First-principles data

As at the Σ19 (116)[1-10] symmetric tilt grain boundary in bcc Mo, most stable interstitial site, one solute atom per 0.61 nm² by r2SCAN (remark: this method missed its lab check) -> segregation energy from substitutional solution in bulk molybdenum (negative when the solute is bound) -1.77 eV